Calculated properties

1. an isolated pair of neutral O and Nb atoms, lowest electronic state found, head-on collision, by centre-of-mass energy: scalar-relativistic PBE0 (remark: not checked against measurements) closest-approach distance at 1 eV 1.269 Å, closest-approach distance at 3 eV 1.237 Å, closest-approach distance at 10 eV 1.153 Å, closest-approach distance at 30 eV 1.018 Å, closest-approach distance at 100 eV 0.828 Å, closest-approach distance at 300 eV 0.643 Å
2. isolated Y⁰–La⁰ atom pair, lowest-energy state found, zero impact parameter, as a function of c.m. collision energy: scalar-relativistic ωB97M-V (remark: not checked against measurements) closest-approach distance at 1000 eV 0.705 Å, closest-approach distance at 3000 eV 0.504 Å
3. isolated He⁰–Kr⁰ atom pair, lowest-energy state found, zero impact parameter, as a function of c.m. collision energy: scalar-relativistic CCSD(T) (remark: the same calculation in r2SCAN missed its lab check on noble gases' repulsion below 80 eV) closest-approach distance at 1 eV 1.989 Å, closest-approach distance at 3 eV 1.677 Å, closest-approach distance at 10 eV 1.309 Å, closest-approach distance at 100 eV 0.631 Å, closest-approach distance at 300 eV 0.420 Å, closest-approach distance at 1000 eV 0.2413 Å
4. isolated Ga⁰–Sr⁰ atom pair, lowest-energy state found, zero impact parameter, as a function of c.m. collision energy: scalar-relativistic ωB97M-V (remark: not checked against measurements) closest-approach distance at 1000 eV 0.610 Å, closest-approach distance at 3000 eV 0.4258 Å